Simulation summary

At the PBEsol level, TiNbSi2 (Immm) shows a B0 of 159 GPa.
According to r2SCAN, Sn2Ge4SiC (No. 42) has a D(E) averaged from about 0.2 eV below to about 0.2 eV above EF of 0.028 states/eV per atom.
At the optB86b-vdW level, ZrTi3Ta4Si4 (Amm2) (remark: doubtful: it includes the strain energy of another functional's geometry) shows an excess enthalpy over a mechanical mixture of I4/mmm ZrTaSi and I4/mmm TiTaSi of 14.24 meV/atom.
According to HISS, Mg2Y6Ga3Si (I4mm) (-1.6% biaxial strain in the (001) plane) has a theoretical band gap Eg of 0.00 eV.